Computed values

When Bi2CuFeO6 (space group R3) is calculated with r2SCAN+U, the formation energy is -1.27 eV/atom.
When TlBi5S8 (space group Cm) is calculated with r2SCAN+rVV10, the formation energy is -0.41 eV/atom.
We ran r2SCAN+U on MnFeCrO4 (space group P4122) and found that its formation energy is -2.08 eV/atom.
We ran r2SCAN+U+rVV10 on Cu2MnCl5 (space group Cm) and found that its formation energy is -0.94 eV/atom.
When Sr3Rh4As4 (space group I-43m) is calculated with r2SCAN meta-GGA, the formation energy is -0.87 eV/atom.
We ran r2SCAN+rVV10 on C14Cl10 (space group P-1) and found that its formation energy is -0.01 eV/atom.
We ran r2SCAN meta-GGA on CaNi₂Al (space group Pmmn) and found that its formation energy is -0.35 eV/atom.
When K₂UO₂Br₄ (space group C2/m) is calculated with r2SCAN+rVV10, the formation energy is -2.21 eV/atom.